DFT results

Co(CO)3(NO)* dissociation to Co(CO)2(NO)* and CO* on Co–Si-terminated CoSi(100) with an adlayer of 20.5 Co atoms nm⁻², periodic surface cell of 1.17 square nanometres | harmonic transition-state theory on RPBE//rev-vdW-DF2 (remark: may be too fast, as any rise to the separated fragments isn't counted) | log10 of the reaction probability per incident gas molecule at 300 °C 0.0